formula; symmetry; case; functional; remark; E_form [eV per atom]
monoclinic Ga₄AlBAs₄Sb₂; Cm, No. 8; -; SevenNet-0+D3(BJ) (machine-learned potential); -; -0.14
tetragonal AlRh₇Ni₆Ag₂; I-42m, No. 121; -; DFT-r2SCAN; doubtful: it includes the strain energy of another functional's geometry; 0.02
orthorhombic Fe₃Co₂NiGe₃; Amm2, No. 38; -; DFT-HSE06; doubtful: it includes the strain energy of another functional's geometry; -0.05
monoclinic K₂Li₂ThS₄; C2/m, No. 12; -; DFT-PBEsol; -; -1.60
tetragonal ordered InP₀.₄As₀.₆; I-4m2, No. 119; -; DFT-PBEsol; -; -0.19
tetragonal Ti₄TaAl₅; P4/mmm, No. 123; -; DFT-HSE06; doubtful: it includes the strain energy of another functional's geometry; -0.42
tetragonal Hf₂Co₂In; P4/mbm, No. 127; -; MS-PBEl; doubtful: it includes the strain energy of another functional's geometry; -0.37
RbNaZnS2; C2/c; -; DFT-r2SCAN; -; -1.22
rhombohedral AuSnSb; R3, No. 146; -; vdW-DF2; doubtful: it includes the strain energy of another functional's geometry; 0.14
SrMgAgZn; R3m; -; DFT-r2SCAN; -; -0.21
orthorhombic Ir₃Rh₃TiAl; Fmmm, No. 69; -; LAK; doubtful: it includes the strain energy of another functional's geometry; -0.57
monoclinic La₃Pt₄Ge₂; C2/m, No. 12; -; vdW-DF-cx; doubtful: it includes the strain energy of another functional's geometry; -1.00
Ta3Ru3GeSi2; P-62m; -; optB88-vdW; doubtful: it includes the strain energy of another functional's geometry; -0.44
monoclinic Sr₂BiSbO₂S₃; Cm, No. 8; -; BLYP; doubtful: it includes the strain energy of another functional's geometry; -1.57
tetragonal Ta₃Te₂; I4/mmm, No. 139; freestanding sheet, 1 layer; rev-vdW-DF2; doubtful: it includes the strain energy of another functional's geometry; -0.10
monoclinic Si₂S₃O; C2, No. 5; -; DFT-r2SCAN; -; -1.26
orthorhombic Ti₂NbSi₆; C222, No. 21; -; BEEF-vdW; doubtful: it includes the strain energy of another functional's geometry; -0.53
MgCd2Se2Te; Cmc21; -; DFT (LDA); -; -0.64
trigonal BaCu₂SnS₄; P3₁21, No. 152; -; r2SCAN+D3(BJ); -; -1.03
tetragonal Os₄Ga; I4/m, No. 87; -; DFT-HSE06; doubtful: it includes the strain energy of another functional's geometry; 0.24
LaIrAl2; R3m; -; MACE-MPA-0 (machine-learned potential); -; -0.72
trigonal CdZn₃Se₂Te₂; P3m1, No. 156; -; r2SCAN+D3(BJ)-ATM; -; -0.61
CaCuBi; F-43m; -; optB88-vdW; doubtful: it includes the strain energy of another functional's geometry; -0.52
orthorhombic Pd₆NiIn₅; Immm, No. 71; -; r2SCAN+rVV10; -; -0.48